We ran DFT-r2SCAN on tetragonal CaCoGe2Ru (I-4m2, #119) and found that its density of states within about 0.2 eV of the Fermi level is 0.548 states/eV per atom.
When hexagonal Al3PtSn2Y3 (P-62m, #189) is calculated with DFT-HSE06, the density of states within about 0.2 eV of the Fermi level is 0.402 states/eV per atom.